Simulation summary

Compound, System, Method, Remark, Result
4H-SiC (P63mc) doped with 7.6×10²⁰ cm⁻³ Be (1.56% of the C sublattice), "neutral dopants periodically arranged on quasi-cubic sites (4 Si neighbors, symmetry 3m), undoped lattice constants from r2SCAN, SOC omitted", TASK on r2SCAN geometries, "not checked against measurements; another form is close in energy, and other methods may prefer it", magnetic moment per dopant 2 μB; magnetic moment on Be 0.41 μB; magnetic moment on Be's neighbors 0.41 μB
"Hf-doped InP (F-43m, 6.1×10²⁰ cm⁻³, 3.12% of In sites substituted)", "periodic doping, neutral charge state, lattice vectors held at pristine r2SCAN+rVV10 values, SOC off", TASK on r2SCAN geometries, not checked against measurements, magnetic moment per dopant 1 μB; magnetic moment on Hf 0.53 μB; magnetic moment on Hf's neighbors -0.09 μB
2H-phase MoS2 (P63/mmc) with 2.08% I-for-S substitution (dopant concentration 7.7×10²⁰ cm⁻³), "bulk layered compound, periodic impurities in the neutral charge state, lattice vectors from r2SCAN+rVV10 before doping, SOC off", r2SCAN on r2SCAN+rVV10 geometries, not checked against measurements; its carriers are neither clearly free nor bound, magnetic moment per dopant 0.59 μB; magnetic moment on I 0.03 μB; magnetic moment on I's neighbors 0.42 μB
heavily Te-doped AlN (P6₃mc) at a doping level of 6.7×10²⁰ cm⁻³ (1.39% of N replaced), "neutral dopant superlattice, lattice fixed at the undoped r2SCAN value, Cs site, without SOC", LAK on r2SCAN geometries, not checked against measurements, magnetic moment per dopant 1 μB; magnetic moment on Te 0.00 μB; magnetic moment on Te's neighbors 0.15 μB